Simulation summary

| Formula | Space group | Case | Theory | Remark | Result | experimental value |
|---|---|---|---|---|---|---|
| NbGeW2Si2 | Amm2, no. 38 | - | r2SCAN+SOC | - | N(E) within ~0.2 eV of EF 0.552 states/eV per atom | - |
| InAu2Bi | Pmmn, no. 59 | - | PET-OMat-S (machine-learned potential) | - | volume 24.7 Å³/atom | - |
| RuBi2AlO6 | R-3 | - | DFT (r2SCAN) | - | N(E) within ~0.2 eV of EF 0.415 states/eV per atom; DOS spin polarization near EF -99.93 %; largest local spin magnetic moment μ_spin 0.657 μ_B | - |
| CdNi3O4 | Pm-3n, no. 223 | - | DFT (PBEsol) | - | ΔHf -0.90 eV atom⁻¹ | - |
| Tm2PdPtBi2 | P-4m2 | on the lattice of Tm2PdPtSb2 | DFT (PBEsol) | - | average nearest-neighbor distance 2.813 Å; mean Bi-site bond distance (CN = 4) 2.822 Å | - |
| K2TaBr6 | Fm-3m, no. 225 | - | DFT (r2SCAN) | - | length of lattice vector a 10.47 Å; theoretical density 4.269 g/cm^3; average nearest-neighbor distance 2.814 Å | - |
| Au2Ag2Sn3 | Amm2, no. 38 | on the lattice of Ni2Ag2Sn3 | DFT (r2SCAN) | - | calculated bandgap 0.00 eV | - |
| Sr2CoGe | R3m | on the lattice of Sr2IrGe | hybrid DFT (HSE06) | - | calculated bandgap 0.00 eV | - |
| Nb3Cr2Mo4 | P-3m1, no. 164 | - | DFT (PBEsol) | - | lowest Γ-point phonon frequency excluding acoustic modes (imaginary reported as negative) 130.9 cm⁻¹ | - |
| C4Br4S3 | P-1, no. 2 | +1.5% biaxial strain in the (010) plane, other dimensions held | HSE06+D3 | - | average nearest-neighbor distance 1.706 Å; shortest Br–neighbor distance in the first coordination shell 1.849 Å; distance from Br to its farthest first-shell neighbor 2.206 Å | - |
| Sn2BiScSe2S3 | Cm, no. 8 | - | hybrid DFT (HSE06) | - | length of lattice vector a 12.94 Å; cell parameter along the b axis 5.724 Å; unit-cell edge length c 9.247 Å; theoretical density 5.083 g/cm^3; average nearest-neighbor distance 2.621 Å; conventional unit-cell parameter β 134.7 ° | - |
| Fe2CoMn3 | P2/m, no. 10 | at 8 GPa | DFT (PBEsol) | - | distance from Mn to its farthest first-shell neighbor 2.424 Å; relative change in volume ΔV/V0 -2.706 % | - |
| Li2V2SeTe3 | P3m1, no. 156 | at 4 GPa | DFT (PBEsol) | - | volume 18.5 Å³/atom | - |
| Ba2LaCoO6 | Fm-3m | +2% biaxial strain in the (001) plane, other dimensions held | DFT (PBEsol) | - | N(E) within ~0.2 eV of EF 0.573 states/eV per atom; DOS spin polarization near EF -98.83 %; largest local spin magnetic moment μ_spin 1.374 μ_B; elastic strain energy 10.79 meV atom⁻¹; mean in-plane stress σ∥ (positive = tensile) 5.883 GPa | - |
| indium monoselenide | C2/m, no. 12 | -2% uniaxial strain along [100] | EV93 | - | calculated bandgap 1.40 eV | unstrained InSe (phase not stated): band gap 1.3 eV (298 K, direct, bulk) |
| CsScS2 | P63/mmc | - | MACE-MPA-0 (machine-learned potential) | - | elastic tensor component C44 26.48 GPa; Voigt-Reuss-Hill Poisson ratio ν_VRH 0.247; vL (polycrystal) 4.700 km/s; transverse acoustic velocity vT in polycrystalline form 2.724 km/s; Debye temperature from elastic wave velocities 302.8 K | - |
| PdAu3Sn6 | P3m1, no. 156 | - | optB86b-vdW | doubtful: it includes the strain energy of another functional's geometry | ΔHf -0.24 eV atom⁻¹ | - |
| IrSn4 | Ccce | +2% uniaxial strain along [001] | r2SCAN+rVV10 | doubtful | N(E) within ~0.2 eV of EF 0.385 states/eV per atom | - |
| Co4RhNiAl6 | Imm2 | -1% uniaxial strain along [001] | hybrid DFT (HSE06) | - | calculated bandgap 0.00 eV | - |
| CdMnSe2 | Cm | - | hybrid DFT (HSE06) | - | largest local spin magnetic moment μ_spin 4.481 μ_B | - |
| MnCo2Al | P4_2/mmc, no. 131 | - | DFT (r2SCAN) | doubtful: the average over energy may be far from the value at the Fermi level itself, and can even change the other way | N(E) within ~0.4 eV of EF 0.697 states/eV per atom | - |
| SnPbGe4Si10 | Amm2 | +1.5% biaxial strain in the (010) plane | GFN1-xTB (tight binding) | - | volume 24.6 Å³/atom | - |
| TiMoReS6 | P3m1, no. 156 | at 4 GPa | r2SCAN+rVV10 | - | N(E) within ~0.2 eV of EF 0.322 states/eV per atom; DOS spin polarization near EF 56.09 %; largest local spin magnetic moment μ_spin 0.462 μ_B | - |
| Sb2S2Se | Immm, no. 71 | - | PBEsol+D3(BJ) | - | ΔHf -0.27 eV atom⁻¹ | - |